- NaHS (Cmme, #67): rev-vdW-DF2 (remark: doubtful: it relaxed to a cell whose proportions differ from the given one's by over 8%) calculated E_gap 2.93 eV
- Hf3Zr3N2 (R32, #155), at p = 6 GPa: PBEsol calculated E_gap 0.00 eV
- WCr10 (C2/m, #12), +1% biaxial strain parallel to (010): r2SCAN calculated E_gap 0.00 eV
- LiBa2CuAs2 (P-6m2, #187): mBJ calculated E_gap 0.83 eV